- amorphous In-Ga-O with In:Ga = 1:2, O atom (bonded to 1 In and 2 Ga; to 1 In and 3 Ga without the defect; 2.80 Å from the defect) at an O vacancy with one H 3.6 Å away (charge -1; as H on metal; the missing O was bonded to 1 In and 2 Ga; the metals nearest to the vacant site are In at 1.5 Å, Ga at 1.7 Å, In at 2.5 Å, Ga at 3.0 Å and Ga at 3.3 Å): HSE06 on r2SCAN geometries (remark: such values missed their lab check; a learned potential made the glass; metals trap two of the electrons, and in HSE06 such forms are almost never as stable as charge +1) ¹⁷O C_Q 4.12 MHz
- amorphous In-Zn-O with In:Zn = 1:2, O atom (bonded to 2 In and 2 Zn; 2.77 Å from the defect) at an O vacancy holding two H (charge 0; as two H on metals; the missing O was bonded to 1 In and 3 Zn; nearest metals Zn at 1.9 Å, Zn at 2.0 Å, In at 2.1 Å, Zn at 2.7 Å and Zn at 2.9 Å): LAK on r2SCAN geometries (remark: such values missed their lab check; a learned potential made the glass; the sign means little, as η is near 1) ¹⁷O C_Q 2.63 MHz
- amorphous In-Ga-O with In:Ga = 2:1, O atom (bonded to 1 In and 2 Ga; 3.59 Å from the defect) at an O vacancy (charge +2; the missing O was bonded to 2 In and 1 Ga; nearest metals Ga at 2.0 Å, In at 2.3 Å, In at 2.6 Å, Ga at 2.9 Å and Ga at 3.7 Å): r²SCAN (remark: such values missed their lab check; a learned potential made the glass; the sign means little, as η is near 1) ¹⁷O C_Q -3.84 MHz, EFG tensor asymmetry 0.97
- amorphous Ga-Zn-O with Ga:Zn = 5:1, O atom (bonded to 3 Ga; 2.84 Å from the defect) at an O vacancy (charge +2; the missing O was bonded to 2 Ga and 1 Zn; nearest metals Ga at 2.1 Å, Ga at 2.5 Å, Zn at 2.6 Å, Ga at 2.9 Å and Ga at 3.3 Å): LAK on r2SCAN geometries (remark: such values missed their lab check; a learned potential made the glass; includes a lasting rearrangement of the glass) ¹⁷O C_Q 5.85 MHz
- amorphous Ga-Zn oxide (Ga:Zn = 2:1), O atom (bonded to 2 Ga and 1 Zn; 2.70 Å from the defect) at interstitial H (charge -1; as a hydroxyl; nearest metals Ga at 2.4 Å, Zn at 2.6 Å, Zn at 2.7 Å, Zn at 3.1 Å and Ga at 3.2 Å): HSE06 on r2SCAN geometries (remark: such values missed their lab check; a learned potential made the glass; metals trap two of the electrons; the sign means little, as η is near 1) ¹⁷O C_Q 5.60 MHz
- amorphous In-Ga-Zn-O (In:Ga:Zn = 2:1:1), O atom (bonded to 3 In and 1 Zn; to 3 In without the defect; 2.57 Å from the defect) at an O vacancy with one H 2.6 Å away (charge -1; as H on metal; the missing O was bonded to 1 In, 1 Ga and 2 Zn; the metals nearest to the vacant site are Ga at 1.6 Å, In at 1.7 Å, Zn at 2.2 Å, Zn at 2.3 Å and Zn at 3.6 Å): HSE06 on r2SCAN geometries (remark: such values missed their lab check; a learned potential made the glass; metals trap two of the electrons, and in HSE06 such forms are almost never as stable as charge +1) ¹⁷O C_Q 4.21 MHz
- amorphous In-Ga-O with In:Ga = 1:1, O atom (bonded to 2 In and 1 Ga; 3.92 Å from the defect) at an O vacancy holding two H (charge +2; as one H on metal and a hydroxyl; the missing O was bonded to 3 Ga; nearest metals Ga at 1.9 Å, Ga at 2.0 Å, Ga at 2.4 Å, In at 3.3 Å and Ga at 3.3 Å): r²SCAN (remark: such values missed their lab check; a learned potential made the glass) ¹⁷O C_Q 5.28 MHz, EFG tensor asymmetry 0.72
- amorphous In-Ga-Zn-O (In:Ga:Zn = 3:2:1), O atom (bonded to 1 In and 2 Ga at 1.89 to 2.18 Å), defect-free, quenched sample 6: r²SCAN (remark: such values missed their lab check; a learned potential made the glass) ¹⁷O C_Q 4.38 MHz, EFG tensor asymmetry 0.38